BaGa3Al (space group I4mm, #107), (100) slab, film thickness 9.1 Å by r²SCAN+SOC → density of states within about 0.2 eV of the Fermi level 0.518 states/eV per atom
Rh3Pd (space group P4/mmm, #123), (110) slab, film thickness 7.6 Å by BLYP (remark: doubtful) → density of states within about 0.2 eV of the Fermi level 1.874 states/eV per atom
Co2Zn2Ga (space group P4/mbm, #127), (100) slab, film thickness 5.9 Å by HSE06 → density of states within about 0.2 eV of the Fermi level 0.331 states/eV per atom, spin polarisation near the Fermi level 16.13 %, largest spin moment on one atom 1.903 μB
V5MoFe4 (space group P4/mmm) by PBEsol → density of states within about 0.2 eV of the Fermi level 1.101 states/eV per atom, spin polarisation near the Fermi level 49.15 %, shear modulus (Hill average) 77.41 GPa, Young's modulus (Hill average) 209.2 GPa, elastic constant C11 349.1 GPa, elastic constant C12 197.0 GPa
Ti3W2Zn (space group P4/mmm, #123) by HSE06 → density of states within about 0.2 eV of the Fermi level 0.925 states/eV per atom
Ti2In5, (100) slab, approximately 10 Å thick, with Zn on the outermost In sites by HSE12s (remark: doubtful) → density of states within about 0.2 eV of the Fermi level 0.409 states/eV per atom
Y3FeAg (space group P21/m), (010) surface, 7.6 Å film by HSE06 → density of states within about 0.2 eV of the Fermi level 0.755 states/eV per atom
CaZn3Ga (space group I4mm, #107), (100) slab, film thickness 4.2 Å by PBEsol → density of states within about 0.2 eV of the Fermi level 0.683 states/eV per atom
Au3In4Sn2 (space group I-4m2) by r²SCAN (remark: doubtful) → density of states within about 0.2 eV of the Fermi level 0.302 states/eV per atom
full-Heusler TiRu2Si, (110) slab, film thickness 6.3 Å by r²SCAN → density of states within about 0.2 eV of the Fermi level 0.564 states/eV per atom
LaPb (space group I41/amd, #141), (001) slab, film thickness 11.0 Å by r²SCAN+SOC → density of states within about 0.2 eV of the Fermi level 0.705 states/eV per atom
InTeS (space group Cmcm, #63) by PBEsol → density of states within about 0.2 eV of the Fermi level 0.158 states/eV per atom
Zr5Ru4Ni (space group P4/mmm, #123), (101) slab, film thickness 9.5 Å by HISS (remark: doubtful) → density of states within about 0.2 eV of the Fermi level 0.465 states/eV per atom
AuSn4Sb2 (space group C2/m, #12), (100) slab, film thickness 11.9 Å by r²SCAN (remark: doubtful) → density of states within about 0.2 eV of the Fermi level 0.394 states/eV per atom
CaScPt2Al (space group I-4m2, #119) by HSEsol → density of states within about 0.2 eV of the Fermi level 0.397 states/eV per atom
Ca3YHf2As6 (space group C2/m), (010) surface, 11.9 Å film by PBEsol → density of states within about 0.2 eV of the Fermi level 0.358 states/eV per atom
Ca2Au3Al4Si2 (space group Cmmm), (110) surface, 8.1 Å film by PBEsol → density of states within about 0.2 eV of the Fermi level 0.425 states/eV per atom
Ti2MoGe6 (space group C222, #21), (001) slab, film thickness 6.7 Å by HSE12 → density of states within about 0.2 eV of the Fermi level 0.477 states/eV per atom
ordered Ta0.5Nb0.5Mo (space group Cmm2, #35), (100) slab, film thickness 9.5 Å by PBEsol → density of states within about 0.2 eV of the Fermi level 1.147 states/eV per atom
Nb2Rh3Zn (space group P4/mmm, #123) by r²SCAN → density of states within about 0.2 eV of the Fermi level 0.769 states/eV per atom
La2PdCu (space group Amm2), (010) surface, 5.9 Å film by PBEsol → density of states within about 0.2 eV of the Fermi level 1.071 states/eV per atom
BaPtGe3 (space group I4mm), (100) surface, 6.8 Å film by r²SCAN+SOC (remark: doubtful) → density of states within about 0.2 eV of the Fermi level 0.420 states/eV per atom
RaTe (radium telluride), (110) slab, approximately 13 Å thick, with Cd on the outermost Ra sites by PBEsol → density of states within about 0.2 eV of the Fermi level 0.649 states/eV per atom
YPo (space group Fm-3m, #225) by r²SCAN → density of states within about 0.2 eV of the Fermi level 0.648 states/eV per atom, mean Fermi velocity 7.216 10⁵ m/s